Computed values

Al2Pt (Fm-3m), C1 fluorite lattice, fully relaxed shear along [110] on the (001) plane by PBEsol -> true stress in shear at 1.4% strain 0.67 GPa, true stress in shear at 3.5% strain 1.59 GPa, true stress in shear at 7% strain 3.21 GPa
InAs (F-43m), (110)[001] shear loading, all other σij = 0 by PBEsol -> true stress in shear at 1.4% strain 0.50 GPa, true stress in shear at 3.5% strain 1.25 GPa, true stress in shear at 7% strain 2.51 GPa, true stress in shear at 10.5% strain 3.73 GPa, true stress in shear at 14% strain 4.87 GPa, true stress in shear at 17.5% strain 5.93 GPa
ZnO (P6_3mc), B4 structure, shear plane (0001), shear direction [1-100], other stresses relaxed to a constant 2 GPa hydrostatic tension, stress and strain as increments from the hydrostatic state by r2SCAN -> true stress in shear at 1.4% strain 0.57 GPa, true stress in shear at 3.5% strain 1.39 GPa, true stress in shear at 7% strain 2.71 GPa, true stress in shear at 10.5% strain 3.94 GPa, true stress in shear at 14% strain 5.07 GPa, true stress in shear at 17.5% strain 6.12 GPa
CdS (P6_3mc), WZ, (0001)[2-1-10] shear loading, other σij = 0 by r2SCAN -> true stress in shear at 1.4% strain 0.21 GPa, true stress in shear at 3.5% strain 0.52 GPa, true stress in shear at 7% strain 1.02 GPa, true stress in shear at 10.5% strain 1.48 GPa, true stress in shear at 14% strain 1.89 GPa, true stress in shear at 17.5% strain 2.24 GPa
BeCu (Pm-3m), (110)[001] shear loading, all other σij = 0 by PBEsol -> true stress in shear at 1.4% strain 1.89 GPa, true stress in shear at 3.5% strain 4.65 GPa, true stress in shear at 7% strain 8.93 GPa, true stress in shear at 10.5% strain 12.3 GPa
Pt2Si (I4/mmm), (011)[100] shear loading, all other σij = 0 by r2SCAN -> true stress in shear at 1.4% strain 1.53 GPa, true stress in shear at 3.5% strain 3.82 GPa, true stress in shear at 5.2% strain 5.74 GPa, true stress in shear at 6.1% strain 6.70 GPa, true stress in shear at 7% strain 7.66 GPa, true stress in shear at 7.9% strain 8.53 GPa
ZrN (Fm-3m), in shear on (111) along [1-10], other stresses relaxed by r2SCAN -> true stress in shear at 21% strain 28.4 GPa, true stress in shear at 24.5% strain 29.2 GPa, true stress in shear at 28% strain 28.8 GPa, true stress in shear at 31.5% strain 26.8 GPa